formula, space group, case, functional, remark, result
Cd3Se2Te, P3m1, "As substituting for Te, 1 in 4", r2SCAN, -, lattice parameter a 4.385 angstrom; c-axis lattice parameter 10.91 angstrom; average distance from the dopant site to its 4 nearest neighbors 2.601 angstrom; lattice volume change on a per-atom basis -2.100 %
cubic aluminium nitride(1 1 0), "F-43m, #216", 9.3 Å slab, SCAN, doubtful: it includes the strain energy of another functional's geometry, surface energy σ 2.50 J/m2
NiAs-type zirconium monotelluride, "P63/mmc, #194", "iodine replacing tellurium, sublattice concentration 1/18", PBEsol, -, average DOS within approximately ±0.4 eV of the Fermi level 0.487 states/eV per atom
MoReS3Te, "P3m1, #156", "selenium replacing tellurium, sublattice concentration 1/4", PBE, -, average DOS within approximately ±0.4 eV of the Fermi level 0.243 states/eV per atom
Ni3Al4, "P-1, #2", "neutral nickel-on-aluminum antisite (site 2 of 2), 35 atoms per supercell", PBE, -, average outward movement of the atoms coordinating the defect site 0.020 angstrom; maximum host-atom displacement Δr_max 0.199 angstrom
Li2SO, P63mc, -, MACE-MPA-0 (machine-learned potential), -, cell volume per atom 12.6 Å³ per atom
Nb3WSe4S4, "P1, #1", -, PBE+D3(BJ), -, cell volume per atom 19.8 Å³ per atom
Zn3Si2GeN6, "C2/m, #12", -, HSE06@PBE, -, calculated electronic band gap 2.82 eV
SnPb3Ge4Si4, "P1, #1", -, PET-MAD-S 1.6 (machine-learned potential), -, polycrystalline transverse sound velocity 2.034 km/s; Debye temperature derived from elastic moduli 226.7 K
MoSi2C3(0 1 0), "Imm2, #44", 14.4 Å slab, PBEsol, -, work function φ 5.22 eV
ordered CuSe1.5S0.5, "Pm, #6", -, PBE, -, crystal density 5.703 g/cm3; mean nearest-neighbor separation 2.357 angstrom; lattice parameter a 4.972 angstrom; unit-cell parameter b 3.757 angstrom; c-axis lattice parameter 6.174 angstrom; lattice parameter β (conventional cell) 90.07 degrees
ordered Mg0.75Cd0.25O, "Pm-3m, #221", -, HSE06@PBE, -, calculated largest Eg near the Fermi energy 2.679 eV; calculated occupied-unoccupied gap 2.679 eV